Task: estimate the perturbation theory (r²SCAN) result for In8Ga3AlAs12 (No. 82) (temperature: 300, bands: hse06, carriers: electrons, doping: 19).
Answer: ε_∞ used in AMSET 12.3